First-principles data

LDA gives HgMg2 (space group Pnma) a density of states within about 0.4 eV of the Fermi energy of 0.311 states/eV per atom. PBE gives a Sn substitutional on Si (SnSi) in TiHfGe2Si2 (space group F222) (12.5% Sn) a density of states within about 0.4 eV of the Fermi energy of 0.365 states/eV per atom. r2SCAN gives YSc5N6 (space group P-3m1) a density of states within about 0.4 eV of the Fermi energy of 0.014 states/eV per atom. PBE+D3(BJ) predicts that TlAg3 (space group Fm-3m) (remark: doubtful) has a density of states within about 0.4 eV of the Fermi energy of 0.276 states/eV per atom. PBE+D3(BJ) gives a Sb substitutional on S (SbS) (next to 3 Ta) in TaMoS2Se2 (space group P3m1) (1 in 8) a density of states within about 0.4 eV of the Fermi energy of 0.361 states/eV per atom. PW91 gives an Al substitutional on Zn (AlZn) (site 1 of 2) in Ga2Zn3Ag3 (space group Amm2) (1 in 12) a density of states within about 0.4 eV of the Fermi energy of 0.257 states/eV per atom. LDA predicts that ZrMo2 (space group I41/amd) (under -0.8% of biaxial strain in the (001) plane) has a density of states within about 0.4 eV of the Fermi energy of 0.634 states/eV per atom. LDA gives Sc substituting for Nb (site 2 of 2) in NbSiC2 (space group P3m1) (1 in 8) a density of states within about 0.4 eV of the Fermi energy of 0.330 states/eV per atom. PBE predicts that Hf3Ti5N4 (space group Amm2) has a density of states within about 0.4 eV of the Fermi energy of 0.485 states/eV per atom. PBE+D3(BJ) gives P substituting for Se (6-fold site) in Bi3Se4 (space group R-3m) (25% P) a density of states within about 0.4 eV of the Fermi energy of 0.036 states/eV per atom. AM05 gives Cu substituting for Pd in Pd2Si (space group Fm-3m) (1 in 16) (remark: doubtful: the average over energy may be far from the value at the Fermi level itself, and can even change the other way) a density of states within about 0.4 eV of the Fermi energy of 0.467 states/eV per atom. r2SCAN+D3(BJ) gives NbMoSe4 (space group P-6m2) (remark: doubtful) a density of states within about 0.4 eV of the Fermi energy of 0.371 states/eV per atom. PBE gives Fe substituting for Co (site 1 of 2) in La2Co3 (space group Cmce) (16.7% Fe) a density of states within about 0.4 eV of the Fermi energy of 1.067 states/eV per atom, a spin polarisation near the Fermi level of -31.40 %, a net spin magnetization integrated over the cell of 4.28 Bohr magnetons and a maximum local spin moment of 1.810 Bohr magnetons. r2SCAN gives a Rb substitutional on Cs (RbCs) in Hg2Cs (space group Fd-3m) (1 in 8) (remark: doubtful) a density of states within about 0.4 eV of the Fermi energy of 0.699 states/eV per atom. PBE gives a Ge substitutional on As (GeAs) in NiAsSe (space group P213) (1 in 8) a density of states within about 0.4 eV of the Fermi energy of 0.487 states/eV per atom. r2SCAN predicts that the neutral Sn vacancy (VSn) in Sn2Li5 (space group R-3m) (28-atom cell) has a density of states within about 0.4 eV of the Fermi energy of 0.212 states/eV per atom. r2SCAN+rVV10 predicts that La substituting for Sr in SrPd5 (space group P6/mmm) (16.7% La) has a density of states within about 0.4 eV of the Fermi energy of 0.791 states/eV per atom. PBE predicts that Li2FeNiO4 (space group I-4m2) (remark: doubtful) has a density of states within about 0.4 eV of the Fermi energy of 0.548 states/eV per atom and a spin polarisation near the Fermi level of -44.64 %. PBE gives As substituting for Sn in SnGe5Si2 (space group P3m1) (1 in 4) a density of states within about 0.4 eV of the Fermi energy of 0.133 states/eV per atom. r2SCAN gives HfZr3Nb2N6 (space group P-6m2) a density of states within about 0.4 eV of the Fermi energy of 0.342 states/eV per atom. r2SCAN gives a Hf substitutional on Nb (HfNb) (site 1 of 2) in Nb2Ta2AsP3 (space group C2) (25% Hf) (remark: doubtful) a density of states within about 0.4 eV of the Fermi energy of 0.282 states/eV per atom. WC gives a neutral La interstitial in LaB6 (space group Pm-3m) (28-atom cell) a density of states within about 0.4 eV of the Fermi energy of 0.232 states/eV per atom. PBEsol predicts that a Fe substitutional on Pd (FePd) in Cd3Pd (space group Pm-3m) (1 in 8) has a density of states within about 0.4 eV of the Fermi energy of 0.376 states/eV per atom, a spin polarisation near the Fermi level of -14.72 % and a maximum local spin moment of 2.581 Bohr magnetons. r2SCAN+rVV10 predicts that a Sb substitutional on Te (SbTe) (site 2 of 4) in W3TaSe4Te4 (space group P3m1) (1 in 12) has a density of states within about 0.4 eV of the Fermi energy of 0.377 states/eV per atom.